TiRu₃ (space group P6₃/mmc) was studied in MACE-MPA-0 (machine-learned potential), where its shear modulus (Hill average) equals 65.51 GPa, its Young's modulus (Hill average) equals 180.4 GPa, its elastic constant C11 equals 327.5 GPa, its elastic constant C12 equals 209.5 GPa, its elastic constant C13 equals 183.0 GPa and its elastic constant C33 equals 390.2 GPa. Within hybrid DFT (HSE06), Lu₅ScTaO₁₂ (space group P1) is found to have a volume of 13 Å³ per atom.